Simulation summary

| Formula | Symmetry | System | experiment | Functional | Remark | Result |
|---|---|---|---|---|---|---|
| ordered Hf<sub>0.5</sub>Zr<sub>0.5</sub>S<sub>2</sub> | P2/m | isolated sheet, N = 2 layers | - | PBE+D3(BJ) | - | calculated band-gap energy 1.02 eV |
| CsNaF2 | R-3m | (11-20) surface, 5.7 Å film | - | DFT (PBE) | - | calculated band-gap energy 4.02 eV |
| ordered Ge<sub>1.5</sub>Si<sub>1.5</sub>N<sub>4</sub> | R-3m | - | - | PBE+D3(BJ) | - | CBM effective mass 0.32 m_0 |
| rhombohedral BaTiO3 | R3m | Fe substituting for Ti, 1 in 7 | - | DFT (PBEsol) | - | net μ<sub>spin</sub> per cell 4 μB; largest local spin magnetic moment μ<sub>spin</sub> 2.908 μB |
| VTiPb<sub>2</sub>O<sub>6</sub> | P4/mmm | - | - | DFT (PBE) | doubtful: it includes the strain energy of another functional's geometry | heat of formation -2.03 eV/atom |
| In2CTe | R3m | (11-20) surface, 3.9 Å film | - | DFT (PBEsol) | - | surface formation energy 0.49 J/m^2 |
| ordered Sn<sub>0.5</sub>Si<sub>0.5</sub> | - | slab cut parallel to the (100) plane, roughly 11 Å in thickness, outermost Si sites occupied by Ge | - | PBE+rVV10L | - | work function Φ 4.27 eV |
| BaCO3 | C2/m | - | BaCO3 (Pnma): formation enthalpy -1216 kJ/mol (298 K) | DFT (PBEsol) | - | heat of formation -2.33 eV/atom |
| In<sub>6</sub>PSb<sub>5</sub> | P-3m1 | (10-10) facet, film 3.7 angstroms in thickness | - | DFT (r2SCAN) | - | work function Φ 4.43 eV |
| orthorhombic GaLiSe<sub>2</sub> | - | substitutional antimony impurity at the selenium site (Sb<sub>Se</sub>) (site 1 of 2), 1-in-16 replacement | - | PET-OMat-S (machine-learned potential) | - | energy of substitution 2.33 eV |
| B3 AlP | - | neutral aluminum monovacancy (V<sub>Al</sub>), 54-atom simulation cell | - | DFT (PBE) | - | average outward relaxation of the first-neighbor shell around the defect -0.001 Å; largest host-atom relaxation distance 0.026 Å |
| SnSi<sub>2</sub>Ge<sub>3</sub> | I-4m2 | - | - | DFT (PBEsol) | - | heat of formation 0.07 eV/atom |
| ordered Mg<sub>0.25</sub>Cd<sub>0.75</sub>O | Cm | - | - | PET-MAD-S 1.6 (machine-learned potential) | - | volume 15.0 Å3/atom |
| SnNbS<sub>2</sub>Se<sub>2</sub> | Cm | isolated sheet, N = 2 layers | - | PBE+D3(BJ) | - | work function Φ 5.50 eV |
| Cd<sub>2</sub>AsPSe<sub>6</sub> | R3 | isolated sheet, 1 layer thick | - | HSE06@PBE | - | calculated smallest valence-to-conduction band gap at the same k-point 1.980 eV |
| TiMg<sub>2</sub>GeO<sub>6</sub> | R3 | substitutional gold impurity at the magnesium site (Au<sub>Mg</sub>) (site 1 of 2), 1-in-8 replacement | - | DFT (PBE) | - | net μ<sub>spin</sub> per cell 1 μB; largest local spin magnetic moment μ<sub>spin</sub> 0.470 μB |
| Pd<sub>2</sub>CaGe<sub>2</sub> | I4/mmm | - | - | optB88-vdW | - | electronic density of states near the Fermi level (within about 0.4 eV) 0.514 states/eV per atom |
| AlAs | - | slab cut parallel to the (110) plane, roughly 10 Å in thickness, outermost As sites occupied by Sb | - | DFT (PBE) | - | average nearest-neighbor distance 2.489 Å; vertical distance between the top and bottom atoms 9.113 Å; shortest interatomic distance between a substituted site and the remainder of the film 2.598 Å |
| Al<sub>2</sub>CoRu | P4/mmm | (110) facet, film 4.1 angstroms in thickness | - | PW91 | - | calculated band-gap energy 0.00 eV |
| ordered Hf<sub>0.5</sub>Zr<sub>0.5</sub>O<sub>2</sub> | I-4m2 | substitutional tantalum impurity at the hafnium site (Ta<sub>Hf</sub>), 1-in-5 replacement | - | DFT (PBEsol) | doubtful | energy of substitution 3.21 eV |
| MoTiCN | P3m1 | - | - | hybrid DFT (HSE06) | - | largest local spin magnetic moment μ<sub>spin</sub> 0.776 μB |
| Ga2Al3As3Sb2 | Cm | (010) surface, 4.2 Å film | - | DFT (PBE) | - | average nearest-neighbor distance 2.477 Å; film thickness measured between the outermost atomic centers 2.962 Å; separation of the closest pair of atoms 2.420 Å |
| alpha-quartz GeO<sub>2</sub> | - | (0001) facet, film 9.5 angstroms in thickness | bulk GeO2 (hexagonal, quartz type, P3121): band gap 6.6 eV | DFT (PBE) | - | calculated smallest valence-to-conduction band gap at the same k-point 3.725 eV |
| MoTaSe<sub>3</sub>Te | P3m1 | substitutional iodine impurity at the tellurium site (I<sub>Te</sub>), 1-in-4 replacement | - | DFT (PBE) | - | electronic density of states near the Fermi level (within about 0.4 eV) 0.312 states/eV per atom |